At the r2SCAN meta-GGA level, Ba2ScO3F (P4/nmm) shows an energy above the convex hull of 0.0 meV atom⁻¹, a cohesion energy of 6.05 eV/atom and a mass per unit volume of 5.48 g/cm3.